Computed values

cubic B6 Co21 Sc2 [Fm-3m, #225] / r2SCAN / compression modulus: 197 GPa
Cu2SnTe2S [Cmc21] / r2SCAN / compression modulus: 57 GPa
AgVTeO5 [P21/c] / r²SCAN+U / compression modulus: 46 GPa
monoclinic Ag1 F6 Ni3 O2 [P2/m, #10] / r²SCAN+U / compression modulus: 83 GPa